DFT results

With PBEsol+D3, we obtain for Ba2SrO3 [Immm] (remark: doubtful: it includes the strain energy of another functional's geometry) a heat of formation of -2.7 eV/atom.

Calculations on Cd4HfSn3O12 [P-1] with DFT-PBEsol yield a heat of formation of -1.8 eV/atom.

Calculations on V3SiGe5 [C2] with PET-OMat-S (machine-learned potential) yield a heat of formation of -0.2 eV/atom.

Calculations on Ag3Pd3InSb [Imm2] with hybrid DFT (HSE06) yield a heat of formation of -0.3 eV/atom.

Calculations on Cd2P3I [C2/c] with DFT (r2SCAN) yield a heat of formation of -0.4 eV/atom.

With hybrid DFT (HSE06), we obtain for V4In2CN [P-3m1] (remark: doubtful: it includes the strain energy of another functional's geometry) a heat of formation of -0.6 eV/atom.

With r2SCAN-L, we obtain for Zr4NiGa [P4/mcc] (remark: doubtful: it includes the strain energy of another functional's geometry) a heat of formation of -0.4 eV/atom.

Calculations on Pt3Ir2Co [Cmmm] with r2SCAN+rVV10 (remark: doubtful: it includes the strain energy of another functional's geometry) yield a heat of formation of 0.1 eV/atom.

With optB88-vdW, we obtain for AgAuGa2Se4 [I-4] a heat of formation of -0.4 eV/atom.

With DFT-PBEsol, we obtain for Hf3Ti2W [Cmmm] a heat of formation of 0.1 eV/atom.

Calculations on CsPbInBr4Cl2 [C2] with DFT (r2SCAN) yield a heat of formation of -1.5 eV/atom.

With DFT-PBEsol, we obtain for Zr4TiZn [P4/mmm] a heat of formation of -0.1 eV/atom.